Computed values

r²SCAN predicts that the (101) surface of Ti5Se4 (space group I4/m) (6.5 Å film) has an average nearest-neighbour interatomic distance of 2.480 Å, a height difference between the highest and lowest nuclei in the film of 5.089 Å and a shortest nearest-neighbor distance of 2.422 Å. GGA-PBEsol gives a (110)-oriented AuAgIn surface (space group No. 107) (film thickness 6.7 Å) an average nearest-neighbour interatomic distance of 2.829 Å, a height difference between the highest and lowest nuclei in the film of 4.989 Å and a shortest nearest-neighbor distance of 2.817 Å. GGA-PBEsol gives a (100)-oriented SrYSe2F surface (space group No. 129) (film thickness 4.1 Å) an average nearest-neighbour interatomic distance of 2.531 Å, a height difference between the highest and lowest nuclei in the film of 3.069 Å and a shortest nearest-neighbor distance of 2.377 Å. GGA-PBEsol predicts that a (0001) film of LaBr3 (about 11 Å thick, with I for the outermost Br) has an average nearest-neighbour interatomic distance of 3.052 Å, a thickness t measured between outermost atomic centres of 9.732 Å and a shortest interatomic distance between a substituted site and the remainder of the film of 3.092 Å. r²SCAN predicts that a 2D sheet of ordered GeS1.5Te0.5 has an average nearest-neighbour interatomic distance of 2.460 Å, a thickness t measured between outermost atomic centres of 3.801 Å, an a-axis length of 3.454 Å, a b lattice parameter of 12.37 Å and a mean Te–neighbor distance (3 nearest neighbors) of 2.800 Å. r²SCAN predicts that a (100)-oriented In4GeS3 surface (space group No. 59) (film thickness 8.3 Å) has an average nearest-neighbour interatomic distance of 2.607 Å, a height difference between the highest and lowest nuclei in the film of 6.029 Å and a shortest nearest-neighbor distance of 2.524 Å. GGA-PBEsol gives a (110) film of TiNbVIr (about 13 Å thick, with Ru for the outermost Ir) an average nearest-neighbour interatomic distance of 2.580 Å, a thickness t measured between outermost atomic centres of 11.10 Å and a shortest interatomic distance between a substituted site and the remainder of the film of 2.481 Å. r²SCAN predicts that a (110)-oriented Nb4N5 surface (space group No. 87) (film thickness 14.5 Å) has an average nearest-neighbour interatomic distance of 2.067 Å, a height difference between the highest and lowest nuclei in the film of 14.01 Å and a shortest nearest-neighbor distance of 1.983 Å. HSE gives a (100)-oriented CsCu2Cl2I surface (space group No. 11) (film thickness 7.1 Å) an average nearest-neighbour interatomic distance of 2.566 Å, a height difference between the highest and lowest nuclei in the film of 5.614 Å and a shortest nearest-neighbor distance of 2.317 Å. r²SCAN gives the (110) surface of Ta3NbC (space group C2/m) (9.4 Å film) an average nearest-neighbour interatomic distance of 2.332 Å, a height difference between the highest and lowest nuclei in the film of 8.722 Å and a shortest nearest-neighbor distance of 2.039 Å. r²SCAN gives the (100) surface of MnPdP (space group P4/nmm) (5.4 Å film) an average nearest-neighbour interatomic distance of 2.369 Å, a height difference between the highest and lowest nuclei in the film of 4.253 Å and a shortest nearest-neighbor distance of 2.347 Å. HSE gives a (001)-oriented RhNbO4 surface (space group No. 13) (film thickness 7.7 Å) an average nearest-neighbour interatomic distance of 1.902 Å, a height difference between the highest and lowest nuclei in the film of 6.781 Å and a shortest nearest-neighbor distance of 1.813 Å. r²SCAN gives a (11-20)-oriented Y2CuAl3 surface (space group No. 156) (film thickness 4.4 Å) an average nearest-neighbour interatomic distance of 2.645 Å, a height difference between the highest and lowest nuclei in the film of 3.280 Å and a shortest nearest-neighbor distance of 2.416 Å. HSE predicts that a (010)-oriented Sc3BiS6 surface (space group No. 11) (film thickness 5.6 Å) has an average nearest-neighbour interatomic distance of 2.454 Å, a height difference between the highest and lowest nuclei in the film of 6.920 Å and a shortest nearest-neighbor distance of 2.368 Å. GGA-PBEsol gives the (010) surface of FeCoNi3 (space group Cmcm) (17.3 Å film) an average nearest-neighbour interatomic distance of 2.424 Å, a height difference between the highest and lowest nuclei in the film of 15.49 Å and a shortest nearest-neighbor distance of 2.393 Å. r²SCAN predicts that the (010) surface of Hf2NbWC4 (space group C2/m) (7.9 Å film) has an average nearest-neighbour interatomic distance of 2.127 Å, a height difference between the highest and lowest nuclei in the film of 6.405 Å and a shortest nearest-neighbor distance of 2.012 Å. r²SCAN predicts that a (110)-oriented TiV2Ru surface (space group No. 216) (film thickness 10.6 Å) has an average nearest-neighbour interatomic distance of 2.532 Å, a height difference between the highest and lowest nuclei in the film of 8.643 Å and a shortest nearest-neighbor distance of 2.435 Å. r²SCAN predicts that the (110) surface of Pd4NiAl5 (space group P4/mmm) (6.3 Å film) has an average nearest-neighbour interatomic distance of 2.549 Å, a height difference between the highest and lowest nuclei in the film of 4.390 Å and a shortest nearest-neighbor distance of 2.379 Å. r²SCAN gives the (10-10) surface of CaCuIn (space group P-62m) (6.4 Å film) an average nearest-neighbour interatomic distance of 2.768 Å, a height difference between the highest and lowest nuclei in the film of 5.031 Å and a shortest nearest-neighbor distance of 2.672 Å. GGA-PBEsol gives the (11-20) surface of Co4NiCu (space group P3m1) (7.4 Å film) an average nearest-neighbour interatomic distance of 2.366 Å, a height difference between the highest and lowest nuclei in the film of 6.142 Å and a shortest nearest-neighbor distance of 2.322 Å. HSE gives a (100)-oriented ordered Cd0.2Zn0.8S surface (space group No. 44) (film thickness 7.7 Å) an average nearest-neighbour interatomic distance of 2.309 Å, a height difference between the highest and lowest nuclei in the film of 6.226 Å and a shortest nearest-neighbor distance of 2.267 Å. r²SCAN predicts that a (100)-oriented LaRhSn2 surface (space group No. 63) (film thickness 11.3 Å) has an average nearest-neighbour interatomic distance of 2.765 Å, a height difference between the highest and lowest nuclei in the film of 9.684 Å and a shortest nearest-neighbor distance of 2.545 Å. r²SCAN gives a (101)-oriented Ti4IrAu surface (space group No. 123) (film thickness 11.6 Å) an average nearest-neighbour interatomic distance of 2.683 Å, a height difference between the highest and lowest nuclei in the film of 10.65 Å and a shortest nearest-neighbor distance of 2.472 Å. r²SCAN predicts that a (100)-oriented LaPdAuGe2 surface (space group No. 129) (film thickness 4.4 Å) has an average nearest-neighbour interatomic distance of 2.665 Å, a height difference between the highest and lowest nuclei in the film of 2.383 Å and a shortest nearest-neighbor distance of 2.503 Å.